{"formula": "Hg2SnPbAs4", "sg": "I-42m, no. 121", "xc": "r²SCAN+SOC", "volume [Å³ per atom]": 29.1}
{"formula": "GeZr2O6", "sg": "Cm, no. 8", "xc": "CAM-B3LYP", "theoretical smallest direct gap [eV]": 7.694}